Computed values

formula, case, theory, remark, effective coordination number (ECoN) of cation layer 7 from the positive polar face, effective coordination number (ECoN) of cation layer 8 from the positive polar face
"slab model of the orthorhombic Pca21 Hf0.5Zr0.5O2 (101) surface (free-standing, 8 cation layers)", "polar c axis, alternating Hf and Zr planes, 1×2 supercell, 1 OH⁻ adsorbed on the positive surface and 1 H⁺ on the negative surface per 74 Å² cell", r²SCAN+rVV10, not checked against measurements, 6.4, 5.2